rev-vdW-DF2 gives IrTeBr (space group P3m1, No. 156) a bulk modulus B of 35 GPa.
GGA-PBEsol gives RuNiCo6 (space group Pmm2) a mean atomic volume of 10.7 A^3/atom.
PET-OMAD-S (machine-learned potential) predicts that Au₂PBi (space group I-42d, No. 122) (remark: without LO-TO splitting) has a highest-frequency Γ mode without LO–TO splitting of 423 cm-1.
GGA-PBEsol predicts that Mg₂ZrPbO₆ (space group R3, No. 146) (biaxially strained by +3% in the (0001) plane, cell otherwise fixed) has a conduction-band effective mass of 0.48 m0.
GGA-PBEsol predicts that MgErIr₄ (space group F-43m, No. 216) has a net spin moment of 0.48 Bohr magnetons per atom.
r²SCAN gives Ba₂SnAsBi (space group Cmc2₁, No. 36) a mean atomic volume of 37.8 A^3/atom.
SevenNet-0 (machine-learned potential) gives PbSnCdSe₃ (space group Imm2, No. 44) a formation energy per atom of -0.50 eV/atom.
r²SCAN gives Sc2TiInO6 (space group R3) a formation energy per atom of -3.14 eV/atom.